r2SCAN run on CsOsF6 (cesium hexafluoroosmate(V)) in R-3m finished: magnitude of the Os quadrupole coupling constant = 42.3 MHz, position of the highest-frequency peak in the osmium NQR spectrum = 21.1 MHz
r2SCAN run on La5AuGe3 in P-62m, Mössbauer hyperfine parameters of 197Au finished: quadrupolar splitting for Au = -0.59 mm/s, zz component of the Au electric-field-gradient tensor in its principal axis system = -5.53 ×10²¹ V/m², η_Q(Au) = 0.00
r2SCAN run on La2AuGa10 in I4/mmm finished: magnitude of the Au quadrupole coupling constant = 57.9 MHz, position of the highest-frequency peak in the gold NQR spectrum = 28.9 MHz
r2SCAN run on Y3Pd2PtSn3 in P-62m finished: zz component of the Pt electric-field-gradient tensor in its principal axis system = 4.00 ×10²¹ V/m², η_Q(Pt) = 0.00
r2SCAN run on MgAu6Zn8 in R-3 finished: zz component of the Au electric-field-gradient tensor in its principal axis system = -10.2 ×10²¹ V/m², η_Q(Au) = 0.33
r2SCAN run on MgAu4 in I4/m, Mössbauer hyperfine parameters of 197Au finished: quadrupolar splitting for Au = -0.66 mm/s, zz component of the Au electric-field-gradient tensor in its principal axis system = -5.53 ×10²¹ V/m², η_Q(Au) = 0.91
r2SCAN+rVV10 run on PdSO3 (palladium sulfite) in P21/m, T/K = 600 finished: lattice thermal conductivity along the a axis within a single 100 nm grain = 1.4 W m-1 K-1, lattice thermal conductivity along the b axis within a single 100 nm grain = 6.4 W m-1 K-1, c-axis κ_ph within one 100 nm crystallite = 3.5 W m-1 K-1
r2SCAN+rVV10 run on Ba2AuZnN in P21/m, Mössbauer hyperfine parameters of 197Au finished: quadrupolar splitting for Au = -4.14 mm/s, zz component of the Au electric-field-gradient tensor in its principal axis system = -36.0 ×10²¹ V/m², η_Q(Au) = 0.72
HSE06 with spin–orbit coupling run on Bi2Sn4Se7 in C2/m, valence-band holes finished: thermopower at 600 K for a doping level of 1e+20 cm⁻³ = 2 μV/K
r2SCAN+rVV10 with HSE06 band edges run on I4/mmm NbGa3(001) on I4mm Pb2ZrTiO6(110) [perovskite (100)] (remark: this method failed a lab check: a barrier's change between two metals on one substrate) finished: electron injection barrier = 0.46 eV, hole injection barrier = 2.65 eV
r2SCAN run on La3AuO6 in P2/m, at 300 K finished: percent of heat-carrying phonon scattering due to four-phonon processes = 14, percentage of lattice thermal conductivity from wave-like tunnelling = 13
r2SCAN with HSE06 band edges run on Sr2MgGe2O7 melilite, Ge-on-Mg antisite defect, at the allowed chemical potentials that minimize its formation energy (remark: further charges may be stable) finished: E_f(q = +2, E_F = E_VBM) = -6.50 eV, E_f(q = +1, E_F = E_VBM) = -2.14 eV, E_f(q = 0, E_F = E_VBM) = 1.42 eV
r2SCAN+rVV10 run on Ca6PtSb2 in P-62m finished: bulk-to-shear modulus ratio = 2.03, longitudinal speed of sound = 4.10 km s⁻¹, sound velocity v_T (shear mode) = 2.24 km s⁻¹, mean sound speed = 2.49 km s⁻¹
r2SCAN with spin–orbit coupling run on Sr2MnPt3As4 in P-4m2 finished: magnetic anisotropy constant K = 0.0061 MJ/m³, E_MAE = 0.0077 meV per magnetic atom
HSE06 with spin–orbit coupling run on NiPd3S4 in P42/m finished: Seebeck coefficient S of the undoped material at 600 K = -294 μV/K, Seebeck coefficient S of the undoped material at 900 K = -344 μV/K
r2SCAN run on AlO0.33N0.78/GaN gate stack (remark: a learned potential made the glass) finished: gate insulator density ρ_ins = 3.034 g/cm3, electronic contribution to the insulator's dielectric constant = 3.930
r2SCAN run on Cu3Au3Ga2 in R32, 197Au Mössbauer spectrum finished: quadrupolar splitting for Au = -2.08 mm/s, zz component of the Au electric-field-gradient tensor in its principal axis system = -19.4 ×10²¹ V/m², η_Q(Au) = 0.25
r2SCAN with spin–orbit coupling run on 21H-silicon carbide finished: S (undoped, τ ∝ 1/DOS, 900 K) = -1114 μV/K
r2SCAN run on Mg3Ag3AuZn2 in P-62m finished: zz component of the Au electric-field-gradient tensor in its principal axis system = 7.14 ×10²¹ V/m², η_Q(Au) = 0.00, magnitude of the Au quadrupole coupling constant = 94.4 MHz, position of the highest-frequency peak in the gold NQR spectrum = 47.2 MHz
r2SCAN run on In5GaS8 in I-4 finished: one-dimensional r.m.s. amplitude of vibration of indium atoms at 298 K = 0.131 Å, one-dimensional r.m.s. amplitude of vibration of gallium atoms at 298 K = 0.123 Å, one-dimensional r.m.s. amplitude of vibration of sulfur atoms at 298 K = 0.126 Å
r2SCAN+rVV10 run on P42/mnm IrO2(110) on P41212 SiO2(001) (remark: this method failed a lab check: work of separation) finished: work of interfacial separation = 1.31 J m-2
r2SCAN run on ZnGa2TeO6 in C2/c finished: m*_pol (electron) = 1.5 m₀
r2SCAN with HSE06 band edges run on In6TeO12 in R-3, Gd on In's site, in the growth that favours it most finished: E_f(q = +1, E_F = E_VBM) = -0.12 eV, E_f(q = 0, E_F = E_VBM) = 0.54 eV
r2SCAN with HSE06 band edges run on TaVO5 in P21/c, Ta-on-vanadium antisite defect, Wyckoff site 4e at 0.35, 0.24, 0.91, growth conditions giving the lowest defect formation energy finished: E_f(q = 0, E_F = E_VBM) = 0.69 eV